Calculated properties

ordered Hf0.25Zr0.25Ti0.5O2 (space group Pm, No. 6), +1.6% (001) biaxial strain
functional: DFT (PBE)
electron effective mass: 1.04 m₀